HSE predicts that W₃Te₂S₄ (No. 5) has a calculated energy gap of 1.43 eV.
HSE predicts that Bi2Te3-type indium(III) telluride has a calculated energy gap of 0.00 eV. In experiments on In2Te3 (α, F-43m), the band gap is 1.2 eV (0 K).